{"formula": "quartz (SiO2)", "sg": "P3_221", "case": "Ir substitutional on Si, charge -3, spin 1, about C1 symmetry, nucleus: Si with 3 O at 1.66 to 1.68 Å and 1 Ir at 2.23 Å, 2.23 Å from the atom with the most spin", "xc": "PBEsol on HSE06 geometries", "remark": "the ground state is unsure; the isotropic part lacks core polarization", "isotropic hyperfine interaction with the ²⁹Si nucleus [MHz]": 13.9, "axial component b of the ²⁹Si hyperfine tensor (A∥ = a + 2b) [MHz]": -1.02}
{"formula": "gas-phase dissociative ionization e⁻ + Ru(MeCp)(dmpd) → Ru(dmpd) + MeCp⁺ + 2 e⁻", "case": "dmpd: 2,4-dimethylpentadienyl", "xc": "B2GP-PLYP-D3(BJ)//ωB97X-D3(BJ)", "remark": "not checked against measurements; a ground state's spin is unsure", "thermodynamic energy threshold E_thr at 0 K [eV]": 13.63}
{"formula": "amorphous In-Ga-Zn oxide (In:Ga:Zn = 2:1:1)", "case": "O atom (bonded to 1 Ga and 2 Zn; 2.42 Å from the defect) at interstitial H (charge -1; as H on metal; nearest metals In at 1.8 Å, Zn at 1.9 Å, Zn at 1.9 Å, Zn at 2.3 Å and Ga at 3.2 Å)", "xc": "r2SCAN meta-GGA", "remark": "such values missed their lab check; a learned potential made the glass; usually not the lowest form at this charge", "oxygen-17 quadrupolar coupling C_Q [MHz]": 4.44, "EFG tensor asymmetry": 0.56}
{"formula": "the gas-phase protolysis Zn(CH3)2 + CH3OH → Zn(CH3O)(CH3) + CH4", "xc": "ωB97M-V//ωB97X-D3(BJ)", "Eckart transmission coefficient for the highest-energy transition state at 100 °C": 4.1, "Eckart transmission coefficient for the highest-energy transition state at 200 °C": 2.3, "Eckart transmission coefficient for the highest-energy transition state at 300 °C": 1.7, "Eckart transmission coefficient for the highest-energy transition state at 400 °C": 1.5}
{"formula": "gas-phase reaction Si(CH3)3(NHSi(CH3)3) + Si(OH)(NH2)3 → Si(CH3)3(OSi(NH2)3) + Si(CH3)3(NH2)", "case": "second reactant: a molecular model of a silanol on nitride; surface modeled: silicon nitride", "xc": "ωB97M-V//ωB97X-D3(BJ)", "remark": "not checked against measurements", "ΔrH(298 K) [kJ/mol]": -54.2, "ΔrG(100 °C, 1 bar) [kJ/mol]": -56.2, "ΔrG(200 °C, 1 bar) [kJ/mol]": -56.5, "ΔrG(300 °C, 1 bar) [kJ/mol]": -56.7, "ΔrG(400 °C, 1 bar) [kJ/mol]": -56.8}
{"formula": "a-HfO2 with 6.7 F/nm²", "case": "reaction Hf(CH3)4* → Hf vacancy + Hf(CH3)4(g) at a top Hf atom (originally bonded to 5 F and 1 O), 1.19 nm² slab cell", "xc": "rev-vdW-DF2//r²SCAN+rVV10", "remark": "not checked against measurements; a state may be metastable; one patch of a glass that a learned potential made; the surface is metastable, as it has a lower form", "energy change on desorption of the etch product [eV]": 2.18}
{"formula": "rhombohedral Ga1 In1 O4 Zn1", "sg": "R3m", "case": "Na substitutional on Zn", "xc": "DD-RSH-CAM", "remark": "a lower state may be missing; the carriers may be the host's own; a charge may not be stable; the host's gap may be too wide; this method missed its lab check", "trap level Et − Ev (+1/0) [eV]": 1.21, "trap depth Ec − Et (+1/0) [eV]": 3.25}
{"formula": "clean W(110)", "case": "reaction Si(nPr)(OMe)3 → Si(nPr)(OMe)2* + OMe* (Si(nPr)(OMe)3 = trimethoxy(propyl)silane), 1.13 nm² supercell, gas pressure 10 Pa", "xc": "transition-state theory on optB88-vdW//r²SCAN+rVV10", "remark": "r2SCAN+rVV10 missed its lab check on sticking probabilities; the adsorbed molecule has a nearly broken bond", "Arrhenius activation energy at 250 °C, relative to the adsorbed state [eV]": 0.09, "log k (base 10, k in s⁻¹) for the surface reaction from the adsorbed state at 250 °C": 12.7}